Calculated properties

| crystal | space group | case | method | remark | result | measured |
|---|---|---|---|---|---|---|
| Cu2SiTe2Se | Imm2 | (100) surface | r2SCAN+rVV10 | - | surface energy per unit area 0.36 J m-2 | - |
| Bi2SrO4 | C2/m | - | r2SCAN+rVV10 | - | calculated direct gap Eg^dir 3.15 eV | - |
| PbRbBr3 | Cmcm | (130) surface | r2SCAN+rVV10 | - | ionization energy 5.71 eV | - |
| ordered AgCd0.5Zn0.5 | P4/mmm | - | r2SCAN+rVV10 | - | ρ_calc 9.75 g/cm3; energy relative to competing phases 8 meV atom⁻¹; cohesive energy 2.40 eV/atom; DOS(EF) 0.24 per eV per atom | - |
| L12 Al3Sc | Pm-3m | - | r2SCAN with the RPA's correction | - | average E_f of a set of vacancies after RPA correction 1.17 eV | - |
| Mg2BaLi2Ge2 | R-3m | (10-11) surface | r2SCAN+rVV10 | - | ionization energy 2.61 eV | - |
| beta-ZrSi | Cmcm | (111) surface | DFT-r2SCAN | - | surface energy per unit area 1.60 J m-2 | - |
| SmH2 | Fm-3m | - | DFT-r2SCAN | - | ΔHf -0.77 eV/atom | formation enthalpy = -187.4 kJ/mol, or -0.6474 eV/atom (single crystal, 298 K) |
| Ba4SbAsO | I4mm | - | G0W0 with spin-orbit coupling | - | calculated energy gap 1.41 eV | - |
| WGa15Cu16Se24S8 | P1 | - | DFT-r2SCAN | - | bulk modulus K 73 GPa | - |
| ordered Ge0.125Si0.875O2 | P3121 | - | DFT-r2SCAN | with most of the surface rearranged | elongation of the Wulff polyhedron 1; flatness of the crystal's equilibrium form 1.11; area fraction of the dominant facet family in the Wulff shape 99 %; weighted surface energy of the Wulff shape 1.32 J m-2; formation energy at a particle size of 5 nm -2.703 eV/atom; sphericity Ψ of the equilibrium particle shape 0.81 | - |
| Sm7LaCs8Ge8Se32 | P1 | - | HSEsol | - | ρ_calc 5.12 g/cm3; energy relative to competing phases 0 meV atom⁻¹ | - |